Calculations on the reaction SiF(CH3)3* → SiF(CH3)2* + CH3* on Pt(111) with harmonic transition-state theory on optB88-vdW//rev-vdW-DF2 (remark: the same calculation in rev-vdW-DF2 missed its lab check on barriers) yield a log10 k_f(200 °C) in s⁻¹ of 0.1, a log10 k_f(300 °C) in s⁻¹ of 2.1, a log10 k_f(400 °C) in s⁻¹ of 3.5, a lg(k_rev/s⁻¹) at 300 °C, site-normalised, unit coverages of -5.7 and a log10 of the reaction probability per gas-surface collision at 300 °C of -8.2.
Calculations on the B(Mg)-Ti(Mg) associate in magnesium oxide (charge +2, spin 1/2, about C1 symmetry, nucleus: O with 5 Mg at 2.09 to 2.14 Å and 1 Ti at 2.15 Å, 2.15 Å from the atom with the most spin) with DD-PBE0 on HSE06 geometries yield a ¹⁷O isotropic hyperfine coupling constant of 0.95 MHz, an anisotropic part b of the ¹⁷O hyperfine interaction (A∥ = a_iso + 2b) of -2.43 MHz, an eQV_zz/h at the ¹⁷O nucleus of -0.77 MHz and a N↑ − N↓ in the atom's Voronoi cell of 0.017 electrons.
With r²SCAN, we obtain for one C atom captured by the Ti monovacancy in hexagonal pentatitanium trisilicide (P63/mcm, no. 193) (most stable inequivalent Ti site, 5 Ti neighbours around C, including the vacancy formation energy, C supplied by CH4 with H2 as by-product, Ti removed to elemental Ti) (remark: not checked against measurements; a site further from the vacancy may bind it more) a solution energy E_sol excluding zero-point energy of 3.70 eV and a heat of solution with zero-point correction of 3.12 eV.
Calculations on W(Hf) in orthorhombic hafnium oxide (Pca21, no. 29) (charge -3, spin 1/2, about C1 symmetry, nucleus: Hf with 7 O at 2.04 to 2.51 Å, 2.94 Å from the atom with the most spin) with HSE06 (remark: hardly checked against measurements for such a metal; the electron may be partly the host's own; the isotropic part lacks core polarization) yield a smallest-magnitude principal value of the ¹⁷⁷Hf hyperfine tensor of -11.3 MHz, a ¹⁷⁷Hf HFC principal value A_ii (second largest in magnitude) of -13.2 MHz and a hafnium-177 hyperfine interaction tensor eigenvalue farthest from zero of -13.9 MHz.
With RPBE//r²SCAN+rVV10, we obtain for the etch reaction CdF2(s) + 2 pyridine(g) → CdF2(py)2(g) (py = pyridine) of CdF2(s) (Fm-3m) (remark: only r2SCAN+rVV10 has a lab check's verdict) an overall reaction energy per atom removed of 0.41 eV.
With r²SCAN+rVV10 + transition-state theory with a kT/h prefactor, we obtain for threefold-coordinated Ge atom bonded to two Ge and one O, close to the GeO2/Ge(001) interface (0.9 Å into the Ge from interface 1, total charge 0, reaction: among the atoms of Ge-Cl + H2O, a step that breaks Ge-Cl and O-H and forms Ge-O, Ge-Cl, Ge-O and O-H) (remark: one path at one site in one model; a more direct path may be much lower; may include a change elsewhere in the stack; more than one step, with one saddle converged; not checked against measurements) a log10(k_f/s⁻¹) with zero-point energy correction at 125 °C of 5.7, a log10(k_f/s⁻¹) with zero-point energy correction at 400 °C of 8.9, a log10 of the reverse-reaction rate per second with zero-point vibrational energy correction, 125 °C of 2.8 and a log10 of the reverse-reaction rate per second with zero-point vibrational energy correction, 400 °C of 7.1.
Calculations on gaseous Ru(HCOO)Cl3 with PW6B95-D3(BJ)//ωB97X-V yield an E(singlet) − E(triplet) of 5.8 kJ/mol and an energy of the quintet relative to the triplet of 23.3 kJ/mol.
With r²SCAN with HSE06 band edges, we obtain for Fe(C) in orthorhombic silicon carbodiimide nitride (Aea2, no. 41) (remark: less sure for a partly filled d or f shell; an unsure finite-size correction; the carriers may be the host's own; a charge may not be stable; the host's gap may be too narrow; this method missed its lab check) a (2-/3-) level relative to the valence band maximum of 4.54 eV and a (2-/3-) level's depth below the conduction band minimum of 1.23 eV.
Calculations on a Ga atom (bonded to 4 O; 3.40 Å from the defect) at interstitial H (charge -1; as a hydroxyl; nearest metals Ga at 2.4 Å, Ga at 2.6 Å, Ga at 2.8 Å, Ga at 2.8 Å and Ga at 2.9 Å) in amorphous Ga2O3 with r²SCAN (remark: such values missed their lab check; a learned potential made the glass; metals trap two of the electrons) yield a C_Q(⁷¹Ga) of -17.4 MHz and a quadrupolar asymmetry of 0.69.
Calculations on an O atom (in CH3O3S, which has no bond to the surface; bonded to S; accepting an H bond from N, accepting an H bond from O; one of 3 alike) of reacted MeSO3H (split into CH3O3S (with no bond to the surface) and H (on N)) on non-crystalline Si2N2O with 1.7 NH2, 3.4 OH and 3.4 NH terminations per nm² (surface concentration Γ = 0.85 nm⁻²) with HSE06 ΔSCF on r²SCAN+rVV10 geometries (remark: its lab check passed, but had no case like this; one small patch, and a learned potential made the glass; the surface is metastable, as it has a lower form; other products may be lower) yield an O 1s core ionization energy (relative to the vacuum level of the surface with no adsorbate, calibrated using one experimental peak) of 536.16 eV and an O 1s relative binding energy (substrate line set to zero) of -0.16 eV.
When C (diamond, Fd-3m) is measured, the defect level below the conduction band is 1.7 eV (for N, deep donor) and the defect level below the conduction band is 1.7 eV (for N, donor). Calculations on N(C) in diamond (carbon) (spin-polarized, total moment 0 μB at charge state +1 and 1 μB at charge state 0) with HSE06 yield a (1+/0) level relative to the valence band maximum of 3.44 eV and a (1+/0) level's depth below the conduction band minimum of 1.85 eV.
With ωB97M-V/SMD//B3LYP-D4, we obtain for the second transition state in the aqueous cleavage of the Si-N bond of SiF2-NH in the ring SiF2NH(SiH2NH)3 (a cluster model of silicon nitride) by HF with H3O⁺ (3 further explicit waters, etchant at 1 mol/L, its parts already together, associative path; at this point: H transfer) a Si-N WBO (bond to leaving group) of 0.63, a q_IAO(central Si) of 1.93 e and an IAO partial charge of the leaving nitrogen atom of -1.10 e.